Computed values

At the r²SCAN+rVV10 with HSE06 band edges level, CuSe2(010) deposited on rhombohedral Al2O3(01-12) (remark: this method failed a lab check: a barrier's change between two metals on one substrate) shows an n-type barrier height of 5.43 eV and a p-type barrier height of 2.77 eV.